Calculated properties

We ran transition-state theory on HSE06-D3(BJ)//r2SCAN+rVV10 on the reaction C3H9OSi* + H2O → C3H10OSi + OH* at a full inhibitor layer of (dimethylamino)trimethylsilane (bound by SiMe3(NMe2) + H* → SiC3H9* + C2H7N; 3.0 per nm²) on hydroxylated monoclinic ZrO₂(1̄11) with 4.5 bridging OH nm⁻² (supercell area 1.33 nm², p_gas = 10 Pa) (remark: r2SCAN+rVV10 missed its lab check on layers' densities and losses; a higher saddle may lie on the way) and found that its Arrhenius activation energy of the reaction from the adsorbed state (250 °C) is 0.85 eV, its log10 of the rate constant of the reaction from the adsorbed state in s⁻¹ (250 °C) is 4.0, its log10 of the reverse rate constant in s⁻¹ (250 °C) is 11.5 and its log10 of the reaction probability per collision (250 °C) is -6.6.
We ran transition-state theory on r2SCAN+rVV10 on the reaction C4H12NOSi* + H2O → C4H13NOSi + OH* at a full inhibitor layer of bis(dimethylamino)dimethylsilane (bound by SiMe2(NMe2)2 + H* → SiC4H12N* + C2H7N; 2.0 per nm²) on amorphous TiO2 with 4.1 OH per nm² (1.46 nm² cell, gas at 10 Pa) (remark: this method missed its lab check on layers' densities and losses; a higher saddle may lie on the way; one patch of a glass that a learned potential made) and found that its Arrhenius activation energy of the reaction from the adsorbed state (250 °C) is 1.03 eV, its log10 of the prefactor of the reaction from the adsorbed state in s⁻¹ (250 °C) is 12.3, its log10 of the rate constant of the reaction from the adsorbed state in s⁻¹ (250 °C) is 2.3, its log10 of the reverse rate constant in s⁻¹ (250 °C) is 4.5 and its log10 of the reaction probability per collision (250 °C) is -7.7.
When the reaction HfCp(NMe2)3 → C11H22HfN3* + H* (by C-H scission; HfCp(NMe2)3 = (cyclopentadienyl)tris(dimethylamido)hafnium) at a full inhibitor layer of iodoethane (bound by EtI → C2H4* + I* + ½ H2; 2.5 per nm²) on pristine Ru(0001) (supercell area 1.57 nm², p_gas = 10 Pa) is calculated with transition-state theory on optB88-vdW//r2SCAN+rVV10 (remark: not checked against measurements; an unconfirmed saddle; with estimated vibrations), the Arrhenius activation energy of the reaction from the adsorbed state (250 °C) is 0.63 eV, the log10 of the rate constant of the reaction from the adsorbed state in s⁻¹ (250 °C) is 2.3 and the log10 of the reaction probability per collision (250 °C) is -8.3.
When the reaction [C2H3O2]* + Hf(MeCp)2Me2 → Me* + [C2H3O2]Hf(MeCp)2Me (Hf(MeCp)2Me2 = dimethylbis(methylcyclopentadienyl)hafnium) at a full inhibitor layer of acetic acid (bound by AcOH + OH* → C2H3O2* + H2O; 3.4 per nm²) on a-SiO₂ (4.1 OH/nm²) (supercell area 1.45 nm², p_gas = 10 Pa) is calculated with transition-state theory on r2SCAN+rVV10 (remark: not checked against measurements; an unconfirmed saddle; one patch of a glass that a learned potential made; the slab has a lower form; with estimated vibrations), the Arrhenius activation energy of the reaction from the adsorbed state (250 °C) is 1.47 eV, the log10 of the prefactor of the reaction from the adsorbed state in s⁻¹ (250 °C) is 12.3, the log10 of the rate constant of the reaction from the adsorbed state in s⁻¹ (250 °C) is -1.8, the log10 of the reverse rate constant in s⁻¹ (250 °C) is -6.4 and the log10 of the reaction probability per collision (250 °C) is -12.9.
When the reaction [C2H3O2]* + HfCp2Cl2 → Cl* + [C2H3O2]Hf(C5H5)2Cl* (HfCp2Cl2 = dichlorobis(cyclopentadienyl)hafnium) at a full inhibitor layer of acetic acid (bound by AcOH → C2H3O2* + ½ H2; 7.4 per nm²) on pristine W(110) (supercell area 1.48 nm², p_gas = 10 Pa) is calculated with transition-state theory on r2SCAN+rVV10 (remark: not checked against measurements; from a constrained structure, not a true saddle; with estimated vibrations), the Arrhenius activation energy of the reaction from the adsorbed state (250 °C) is 5.34 eV, the log10 of the prefactor of the reaction from the adsorbed state in s⁻¹ (250 °C) is 12.0, the log10 of the rate constant of the reaction from the adsorbed state in s⁻¹ (250 °C) is -39.4 and the log10 of the reaction probability per collision (250 °C) is -52.9.
We ran transition-state theory on rev-vdW-DF2//r2SCAN+rVV10 on the reaction [C6H6N]* + Ru(PhEt)(Et-chd) → [C6H6N]Ru(PhEt)* + Et-chd (Ru(PhEt)(Et-chd) = (1-ethyl-1,4-cyclohexadiene)(ethylbenzene)ruthenium) at a full inhibitor layer of aniline (bound by aniline → C6H6N* + ½ H2; 4.5 per nm²), less one molecule per cell, on clean TiN(100) surface (supercell area 1.78 nm², p_gas = 10 Pa) (remark: not checked against measurements; from a constrained structure, not a true saddle; its electronic state is in doubt; with estimated vibrations) and found that its Arrhenius activation energy of the reaction from the adsorbed state (250 °C) is 2.58 eV and its log10 of the rate constant of the reaction from the adsorbed state in s⁻¹ (250 °C) is -10.9.
When the reaction Mo(cht)(CO)3 → Mo(cht)(CO)2* + CO* (Mo(cht)(CO)3 = tricarbonyl(cycloheptatriene)molybdenum) at a full inhibitor layer of (dimethylamino)trimethylsilane (bound by SiMe3(NMe2) → SiC5H14N* + ½ H2; 2.0 per nm²), less one molecule per cell, on pristine Mo(110) (supercell area 1.54 nm², p_gas = 10 Pa) is calculated with transition-state theory on rev-vdW-DF2//r2SCAN+rVV10 (remark: not checked against measurements; from a constrained structure, not a true saddle; with estimated vibrations), the Arrhenius activation energy of the reaction from the adsorbed state (250 °C) is 0.01 eV, the log10 of the rate constant of the reaction from the adsorbed state in s⁻¹ (250 °C) is 13.0, the log10 of the reverse rate constant in s⁻¹ (250 °C) is 11.8 and the log10 of the forward rate per site in s⁻¹, ignoring the reverse reaction (250 °C) is 4.1.
We ran transition-state theory on optB88-vdW//r2SCAN+rVV10 on the reaction N-H* + Ru(EtCp)2 → N-Ru(EtCp)* + EtCpH (Ru(EtCp)2 = bis(ethylcyclopentadienyl)ruthenium) at a full inhibitor layer of acetic acid (bound by AcOH + NH2* → C2H3O2* + NH3; 4.3 per nm²) on a-Si₃N₄ surface bearing 4.3 NH₂ groups and 4.3 NH groups per nm² (supercell area 1.16 nm², p_gas = 10 Pa) (remark: not checked against measurements; a spectator ligand has slipped on or left its metal; its edge-sharing tetrahedra may be unusually reactive; one patch of a glass that a learned potential made; the slab has a lower form; with estimated vibrations) and found that its Arrhenius activation energy of the reaction from the adsorbed state (250 °C) is 2.75 eV, its log10 of the rate constant of the reaction from the adsorbed state in s⁻¹ (250 °C) is -13.5, its log10 of the reverse rate constant in s⁻¹ (250 °C) is 6.8 and its log10 of the reaction probability per collision (250 °C) is -22.8.
We ran transition-state theory on ωB97M-V//r2SCAN+rVV10 on the reaction [C4H9O3P]H* + Hf(NEtMe)4 → [C4H9O3P]Hf(NEtMe)3* + HNEtMe (Hf(NEtMe)4 = tetrakis(ethylmethylamido)hafnium) at a full inhibitor layer of butylphosphonic acid (bound by BuPO3H2 + OH* → PC4H10O3* + H2O; 3.3 per nm²), less one molecule per cell, on a-HfO₂ (6.7 OH/nm²) (supercell area 1.19 nm², p_gas = 10 Pa) (remark: not checked against measurements; an unconfirmed saddle; one patch of a glass that a learned potential made; with estimated vibrations) and found that its Arrhenius activation energy of the reaction from the adsorbed state (250 °C) is 0.69 eV, its log10 of the rate constant of the reaction from the adsorbed state in s⁻¹ (250 °C) is 4.4 and its log10 of the reaction probability per collision (250 °C) is -2.3.
When the reaction O-H* + AlMe2(OiPr) → O-AlMe(OiPr)* + CH4 (AlMe2(OiPr) = isopropoxodimethylaluminium) at a full inhibitor layer of bis(dimethylamino)dimethylsilane (bound by SiMe2(NMe2)2 + H* → SiC4H12N* + C2H7N; 1.8 per nm²) on a-Al₂O₃ (7.2 OH/nm²) (supercell area 1.11 nm², p_gas = 10 Pa) is calculated with transition-state theory on ωB97M-V//r2SCAN+rVV10 (remark: not checked against measurements; one patch of a glass that a learned potential made; the slab has a lower form; with estimated vibrations), the Arrhenius activation energy of the reaction from the adsorbed state (250 °C) is 1.01 eV, the log10 of the rate constant of the reaction from the adsorbed state in s⁻¹ (250 °C) is 3.4, the log10 of the reverse rate constant in s⁻¹ (250 °C) is -6.1 and the log10 of the reaction probability per collision (250 °C) is -0.1.
When the reaction [C4H9S]* + Ru(tmm)(CO)3 → [C4H9S]Ru(tmm)(CO)2* + CO (Ru(tmm)(CO)3 = tricarbonyl(trimethylenemethane)ruthenium) at a full inhibitor layer of butanethiol (bound by BuSH → C4H9S* + ½ H2; 6.1 per nm²), less one molecule per cell, on pristine Cu(111) (supercell area 1.48 nm², p_gas = 10 Pa) is calculated with transition-state theory on optB88-vdW//r2SCAN+rVV10 (remark: not checked against measurements; a higher saddle may lie on the way; from a constrained structure, not a true saddle; with estimated vibrations), the Arrhenius activation energy of the reaction from the adsorbed state (250 °C) is 2.86 eV, the log10 of the rate constant of the reaction from the adsorbed state in s⁻¹ (250 °C) is -14.5, the log10 of the reverse rate constant in s⁻¹ (250 °C) is 4.5 and the log10 of the reaction probability per collision (250 °C) is -25.8.
We ran transition-state theory on HSE06-D3(BJ)//r2SCAN+rVV10 on the reaction O-H* + Hf(NMe2)4 → O-Hf(NMe2)3* + HNMe2 (Hf(NMe2)4 = tetrakis(dimethylamido)hafnium) at a full inhibitor layer of aniline (bound by aniline + OH* → C6H6N* + H2O; 3.9 per nm²), less one molecule per cell, on amorphous Ta2O5 with 4.7 OH per nm² (1.27 nm² cell, gas at 10 Pa) (remark: not checked against measurements; from a constrained structure, not a true saddle; one patch of a glass that a learned potential made; the slab has a lower form; the top may be a constrained point on the way into the layer; with estimated vibrations) and found that its Arrhenius activation energy of the reaction from the adsorbed state (250 °C) is 0.29 eV, its log10 of the rate constant of the reaction from the adsorbed state in s⁻¹ (250 °C) is 5.6, its log10 of the reverse rate constant in s⁻¹ (250 °C) is 2.7 and its log10 of the reaction probability per collision (250 °C) is -6.7.